First-principles data

GGA-PBEsol run on ScNi6C2Te2 in Pm finished: average first-shell bond length around the Ni site = 1.864 Å
GGA-PBEsol run on Fe3Ni5 in Pm finished: average first-shell bond length around the Ni site = 2.538 Å